First-principles data

Within ωB97X-D3(BJ), the gas-phase reaction MoOF4 + Si(OOH)(OSiH3)3 → Mo(OOSi(OSiH3)3)(OH)F4 (second reactant: a molecular model of a hydroperoxide; surface modeled: silica) is found to have a H-O distance (broken bond, in the product) of 2.22 Å, a H-O Mayer bond order (broken bond, in the product) of 0.00, a Mo-O distance (new bond in the product) of 1.94 Å, a Mo-O Mayer bond order (new bond in the product) of 0.90, a H-O distance (new bond in the product) of 0.99 Å and a H-O Mayer bond order (new bond in the product) of 0.87.
Within ωB97X-D3(BJ), the product complex of the gas-phase reaction Si(OCH3)3(CH2CH2CH3) + SiF(OH)(OSiH3)2 → Si(OCH3)2(CH2CH2CH3)(OSiF(OSiH3)2) + CH3OH (singlet; second reactant: a molecular model of a silanol beside a fluoride; surface modeled: silica) is found to have a H-O distance (bond that the reaction forms) of 0.98 Å and a H-O Mayer bond order (bond that the reaction forms) of 0.92.
the transition-state structure for vapor-phase formation of CH3C(O)OSiH2OSiH2OSiH2OH from CH3C(O)OH and cyclo-(OSiH2OSiH2OSiH2) (singlet path; second reactant: a molecular model of a siloxane ring of three Si; surface modeled: silica) was studied in ωB97X-D3(BJ), where its H-O distance (breaking bond) equals 1.42 Å, its H-O Mayer bond order (breaking bond) equals 0.31, its Si-O distance (breaking bond) equals 1.96 Å, its Si-O Mayer bond order (breaking bond) equals 0.56, its H-O distance (forming bond) equals 1.05 Å and its H-O Mayer bond order (forming bond) equals 0.71.
WO2Cl2 + H2O → WO(OH)2Cl2 (addition, gas phase) was studied in ωB97X-D3(BJ), where its H-O distance (broken bond, in the product) equals 4.17 Å, its H-O Mayer bond order (broken bond, in the product) equals 0.00, its W-O distance (new bond in the product) equals 1.87 Å, its W-O Mayer bond order (new bond in the product) equals 1.20, its H-O distance (new bond in the product) equals 0.96 Å and its H-O Mayer bond order (new bond in the product) equals 0.93.
the transition state of the gas-phase reaction CoCp(CO) + B(OH)(OSiH3)2 → CoH(OB(OSiH3)2)Cp(CO) (singlet path; second reactant: a molecular model of boron's hydroxyl; surface modeled: silica) was studied in ωB97X-D3(BJ), where its H-O distance (breaking bond) equals 1.37 Å, its H-O Mayer bond order (breaking bond) equals 0.26, its Co-H distance (forming bond) equals 1.48 Å, its Co-H Mayer bond order (forming bond) equals 0.62, its Co-O distance (forming bond) equals 1.93 Å and its Co-O Mayer bond order (forming bond) equals 0.45.
the transition state of the gas-phase protolysis Rh(acac)(cod) + HCl → Rh(cod)Cl + Hacac (singlet path; Hacac: acetylacetone (enol), acac: acetylacetonate, cod: 1,5-cyclooctadiene) was studied in ωB97X-D3(BJ), where its H-O distance (forming bond) equals 1.18 Å and its H-O Mayer bond order (forming bond) equals 0.42.
the transition state of the gas-phase reaction MoOF4 + B(OH)(OSiH3)2 → Mo(OB(OSiH3)2)(OH)F4 (singlet path; second reactant: a molecular model of boron's hydroxyl; surface modeled: silica) was studied in ωB97X-V, where its H-O distance (breaking bond) equals 1.33 Å, its H-O Mayer bond order (breaking bond) equals 0.29, its Mo-O distance (forming bond) equals 2.05 Å, its Mo-O Mayer bond order (forming bond) equals 0.63, its H-O distance (forming bond) equals 1.13 Å and its H-O Mayer bond order (forming bond) equals 0.59.
Within ωB97X-D3(BJ), the product complex of the gas-phase protolysis Ni(acac)2 + HCl → Ni(acac)Cl + Hacac (triplet; Hacac: acetylacetone (enol), acac: acetylacetonate) is found to have a H-O distance (bond that the reaction forms) of 1.00 Å and a H-O Mayer bond order (bond that the reaction forms) of 0.89.
the pre-reactive complex of WO2Cl2 and CH3OH in their gas-phase addition to form WO(CH3O)(OH)Cl2 (total electron spin 0) was studied in ωB97X-D3(BJ), where its H-O distance (bond that the reaction breaks) equals 0.97 Å, its H-O Mayer bond order (bond that the reaction breaks) equals 0.94, its W-O distance (bond that the reaction forms) equals 2.25 Å, its W-O Mayer bond order (bond that the reaction forms) equals 0.34, its H-O distance (bond that the reaction forms) equals 3.13 Å and its H-O Mayer bond order (bond that the reaction forms) equals 0.00.
the pre-reactive complex of RuOF4 and CH3OH in their gas-phase addition to form Ru(CH3O)(OH)F4 (total electron spin 0) was studied in ωB97X-D3(BJ), where its H-O distance (bond that the reaction breaks) equals 0.97 Å, its H-O Mayer bond order (bond that the reaction breaks) equals 0.93, its Ru-O distance (bond that the reaction forms) equals 2.17 Å, its Ru-O Mayer bond order (bond that the reaction forms) equals 0.45, its H-O distance (bond that the reaction forms) equals 3.19 Å and its H-O Mayer bond order (bond that the reaction forms) equals 0.00.
Within ωB97X-D3(BJ), the transition state of the gas-phase reaction MoO2Br2 + HOSiH2OSiH2OH → MoO(OSiH2OSiH2OH)(OH)Br2 (singlet path; second reactant: a molecular model of a pair of neighbouring silanols; surface modeled: silica) (remark: another of the model's groups binds in the highest saddle, which may lie too low) is found to have a H-O distance (breaking bond) of 1.27 Å, a H-O Mayer bond order (breaking bond) of 0.36, a Mo-O distance (forming bond) of 2.14 Å, a Mo-O Mayer bond order (forming bond) of 0.54, a H-O distance (forming bond) of 1.16 Å and a H-O Mayer bond order (forming bond) of 0.54.
Within ωB97X-D3(BJ), the reactant complex of the gas-phase reaction Ru(C2H5)Cp(CO) + Si(OOH)(OSiH3)3 → RuH(OOSi(OSiH3)3)(C2H5)Cp(CO) (singlet; second reactant: a molecular model of a hydroperoxide; surface modeled: silica) is found to have a H-O distance (bond that the reaction breaks) of 0.99 Å, a H-O Mayer bond order (bond that the reaction breaks) of 0.87, a Ru-H distance (bond that the reaction forms) of 2.50 Å, a Ru-H Mayer bond order (bond that the reaction forms) of 0.04, a Ru-O distance (bond that the reaction forms) of 3.44 Å and a Ru-O Mayer bond order (bond that the reaction forms) of 0.00.
Within ωB97X-D3(BJ), the reactant complex (RC) for gas-phase formation of MoO(OSiF(OSiH3)2)(OH)Br2 from MoO2Br2 and SiF(OH)(OSiH3)2 (singlet; second reactant: a molecular model of a silanol beside a fluoride; surface modeled: silica) is found to have a H-O distance (bond that the reaction breaks) of 0.96 Å, a H-O Mayer bond order (bond that the reaction breaks) of 0.91, a Mo-O distance (bond that the reaction forms) of 2.48 Å, a Mo-O Mayer bond order (bond that the reaction forms) of 0.17, a H-O distance (bond that the reaction forms) of 2.67 Å and a H-O Mayer bond order (bond that the reaction forms) of 0.00.
the product complex of the gas-phase silylation Cu(acac)2 + SiH4 → Cu(SiH3)(acac) + Hacac (doublet; Hacac: acetylacetone (enol), acac: acetylacetonate) was studied in ωB97X-D3(BJ), where its H-O distance (bond that the reaction forms) equals 1.00 Å and its H-O Mayer bond order (bond that the reaction forms) equals 0.90.
Within ωB97X-D3(BJ), the gas-phase reaction CH3C(O)OH + cyclo[OSiH2OSiH2OSiH2OSiH2] → CH3C(O)OSiH2OSiH2OSiH2OSiH2OH (second reactant: a molecular model of a siloxane ring of four Si; surface modeled: silica) is found to have a H-O distance (reacting bond in the first reactant) of 0.97 Å, a H-O Mayer bond order (reacting bond in the first reactant) of 0.95, a Si-O distance (reacting bond in the second reactant) of 1.63 Å, a Si-O Mayer bond order (reacting bond in the second reactant) of 1.12 and a Hirshfeld charge on the Si at the reaction site in the second reactant of 0.5 e.
Within ωB97X-D3(BJ), the gas-phase reaction CoCp(CO) + B(OH)(OSiH3)2 → CoH(OB(OSiH3)2)Cp(CO) (second reactant: a molecular model of boron's hydroxyl; surface modeled: silica) is found to have a H-O distance (broken bond, in the product) of 2.36 Å, a H-O Mayer bond order (broken bond, in the product) of 0.00, a Co-H distance (new bond in the product) of 1.44 Å, a Co-H Mayer bond order (new bond in the product) of 0.83, a Co-O distance (new bond in the product) of 1.87 Å and a Co-O Mayer bond order (new bond in the product) of 0.68.